Calculated properties

OH-terminated amorphous SiO₂ (4.1 OH nm⁻²), S atom (in C2H5S; bonded to C, and to Si of the surface) of the adsorbed product of the step OH* + EtSH → SEt* + H2O, adsorbate coverage of 0.69 per nm² | r²SCAN+rVV10 (remark: one small patch, and a learned potential made the glass; the surface is metastable, as it has a lower form; the product may have lower forms) | internuclear distance of the sulfur-carbon bond: 1.85 Å | distance from adsorbate S to the bonded surface Si atom: 2.10 Å | height relative to the topmost heavy atom of the surface before adsorption: 0.0 Å
bixbyite-phase Y₂O₃(111) after hydroxylation, with 3.1 OH/nm² in bridging positions, S atom (in C2H5S; bonded to C, and to 3 Y of the surface) of the adsorbed product of the step OH* + EtSH → SEt* + H2O, adsorbate coverage of 0.52 per nm² | r²SCAN+rVV10 (remark: the product may have lower forms) | internuclear distance of the sulfur-carbon bond: 1.83 Å | shortest adsorbate–surface S–Y distance: 2.87 Å | S-Y bond length to surface (max): 3.02 Å | height relative to the topmost heavy atom of the surface before adsorption: 0.5 Å
bare Ta(110), S atom (in C2H5S; bonded to C, and to 4 Ta of the surface) of reacted EtSH (split into C2H5S (on Ta) and H (on Ta)), coverage 0.81 per nm² | r²SCAN+rVV10 (remark: other products may be lower) | internuclear distance of the sulfur-carbon bond: 1.85 Å | shortest adsorbate–surface S–Ta distance: 2.42 Å | S-Ta bond length to surface (max): 2.75 Å | height relative to the topmost heavy atom of the surface before adsorption: 1.6 Å
bare Mo(110), S atom (in C6H5S; bonded to C, and to 3 Mo of the surface) of reacted PhSH (split into C6H5S (on Mo) and H (on Mo)), coverage 0.89 per nm² | r²SCAN+rVV10 (remark: other products may be lower) | internuclear distance of the sulfur-carbon bond: 1.82 Å | shortest adsorbate–surface S–Mo distance: 2.51 Å | S-Mo bond length to surface (max): 2.53 Å | height relative to the topmost heavy atom of the surface before adsorption: 1.9 Å